Calculations on N migration by the interstitial mechanism in Mo2C (Pbcn) (at rest N takes a site of C and pushes that atom out, at the highest saddle for diffusion in three dimensions, N next to 4 Mo, host C displaced off the lattice sites) with r²SCAN yield a minimum N-Mo distance of 1.91 Å, a shortest distance from N to the ideal lattice position of a remaining Mo atom of 1.69 Å and a distance from N to the nearest C vacancy of 1.7 Å.